compound, symmetry, method, result
La3CuAu2, Cmmm, DFT-r2SCAN, "absorption cross section per particle volume (C_abs/V) for a small sphere immersed in water, 400 to 700 nm 28 μm²/μm³; absorption cross section per particle volume (C_abs/V) for a small sphere immersed in water, 700 to 1350 nm 7.5 μm²/μm³"
Hf3NbIn2, Cmmm, DFT-r2SCAN, mean atomic volume 20.9 Å3/atom
Pd3Zn2Al2, R-3m, DFT-r2SCAN, mean Pd Bader volume 21.1 Å³; mean Zn Bader volume 14.4 Å³; mean Al Bader volume 7.0 Å³
C11H17Cl3O4, P2_1, r2SCAN+rVV10, distance to the convex hull 195 meV atom⁻¹; cohesion energy 4.36 eV per atom; ρ 1.58 g/cm3
GdAuSnTe3, Cmcm, r2SCAN+rVV10, mean atomic volume 29.0 Å3/atom
Ca6Si2N, Fm-3m, DFT-r2SCAN, interstitial electron count per f.u. 0.51
Ru3Rh2Pt, C2/m, DFT-r2SCAN, "perceptual lightness L* 91; colour parameter a* 0.00; CIE b* 2; CIE 1976 a,b chroma 2"
ZnTeO4, Pnc2, DFT-r2SCAN, modulus of elasticity in shear 79.2 GPa; modulus of elasticity in tension 204 GPa; Poisson ratio (ν) 0.29; ρ 6.44 g/cm3; K 162 GPa; universal elastic anisotropy (AU) 0.68
CaAl2GeO6, C2/c, DFT-HSE06, computed minimum direct energy gap 5.24 eV; computed fundamental gap including spin–orbit effects 5.24 eV
MnSiTe3, R-3, r2SCAN+rVV10, minimum Si–Si interatomic distance 2.29 Å; Si–Te nearest-neighbor distance 2.51 Å; Mn–Te nearest-neighbor distance 2.84 Å
LaIr2Al2, P4/nmm, DFT-r2SCAN, compression modulus 139 GPa
Ti3NiGa2, P4/mmm, DFT-r2SCAN, E_f -0.46 eV per atom